Calculated properties

MgRhB4 (space group Cmmm, orthorhombic) was studied in DFT-LDA, where its ΔEf equals -0.2 eV per atom. La7Mg2N8 (space group P-3m1, trigonal) was studied in r2SCAN meta-GGA, where its net spin moment equals 0.0 μB/atom. Within r2SCAN+rVV10, a (010) slab of CsGaS2-mC16 (space group C2/c, monoclinic) is found to have a valence band maximum below the vacuum level of 4.9 eV. YScMg2B2 (space group P-4m2, tetragonal) was studied in r2SCAN meta-GGA, where its ρ_calc equals 3.21 g cm⁻³, its formation energy with respect to competing phases equals 390 meV atom⁻¹, its atomization energy per atom equals 4.10 eV per atom and its D(EF) equals 0.02 per eV per atom.